First-principles data

1. SiFN(CH$_3$)$_2$ adsorbed on the (010) surface of NiSi with mixed Ni/Si termination (lattice parameters b < a < c): rev-vdW-DF2 minimum adsorbate–surface N–Si distance 1.94 angstrom, minimum adsorbate–surface Si–Ni distance 2.25 angstrom, d$_{min}$(Si_ads-Si_surf) 2.37 angstrom, d$_{max}$(C-N) within the adsorbate 1.50 angstrom, N-Si bond length of the adsorbed species 1.94 angstrom, Si-F bond length of the adsorbed species 1.63 angstrom